We ran r2SCAN on the (102) surface of MgIn2SnN4 (I-42m) and found that its surface energy is 1.7 J/m2. When the (121) surface of orthorhombic Ni5P2Th (Immm) (ISPIN = 1) is calculated with PBEsol, the surface energy is 1.7 J/m2. When the (11-2) surface of monoclinic BaO8P2Si (C2/m) is calculated with r2SCAN, the surface energy is 0.7 J/m2. We ran r2SCAN on the (010) surface of orthorhombic Cu6La5 (Cmmm) and found that its surface energy is 0.6 J/m2. We ran r2SCAN on the (010) surface of MgTeO4 (P21/c) and found that its surface energy is 1.2 J/m2. When the (11-23) surface of ScAuGe (P63mc) is calculated with r2SCAN, the surface energy is 1.4 J/m2. We ran r2SCAN on the (120) surface of gadolinium aluminate perovskite (Pnma) and found that its surface energy is 1.7 J/m2. When the (111) surface of LaBiF6 (Amm2) is calculated with r2SCAN+rVV10, the surface energy is 0.7 J/m2. We ran r2SCAN on the (111) surface of orthorhombic dicobalt nitride (Co2N) (Pnnm) and found that its surface energy is 1.3 J/m2. We ran r2SCAN+rVV10 on the (121) surface of orthorhombic BaHgS2 (Pmc21) and found that its surface energy is 0.6 J/m2. When the (113) surface of V3Ru4Si (P4/mmm) is calculated with r2SCAN, the surface energy is 2.6 J/m2. When the (10-11) surface of rhombohedral Ag2Al5 (R-3m) is calculated with r2SCAN, the surface energy is 0.9 J/m2. We ran PBEsol on the (100) surface of monoclinic Co2Ga3La3 (C2/m) (ISPIN = 1) and found that its surface energy is 0.8 J/m2. When the (102) surface of tetragonal CaGeNi2Sb (I4mm) (ISPIN = 1) is calculated with r2SCAN, the surface energy is 0.9 J/m2. We ran r2SCAN+rVV10 on the (110) surface of monoclinic NaO3PbRb (C2/c) and found that its surface energy is 0.5 J/m2. When the (20-1) surface of monoclinic protactinium pentachloride (PaCl5) (C2/c) is calculated with r2SCAN+rVV10, the surface energy is 0.1 J/m2. We ran r2SCAN on the (101) surface of La3SiN (Pnma) and found that its surface energy is 0.8 J/m2. We ran r2SCAN on the (110) surface of tetragonal Ga4ScV2 (I4/mmm) and found that its surface energy is 1.6 J/m2. We ran r2SCAN on the (01-18) surface of rhombohedral CoFe3Ga (R-3m) and found that its surface energy is 2.4 J/m2. We ran r2SCAN on the (100) surface of orthorhombic Er2S4Sr (Pnma) and found that its surface energy is 0.7 J/m2. When the (211) surface of tetragonal BeTa2 (I4/mcm) is calculated with r2SCAN, the surface energy is 2.9 J/m2. We ran r2SCAN on the (101) surface of tetragonal AgAlGeTe4 (I-4) and found that its surface energy is 0.4 J/m2. We ran r2SCAN on the (001) surface of tetragonal Ca2In8Ir (P4/mmm) and found that its surface energy is 0.7 J/m2. When the (211) surface of cubic Be15Cu8Ta6 (Fm-3m) is calculated with r2SCAN, the surface energy is 2.9 J/m2.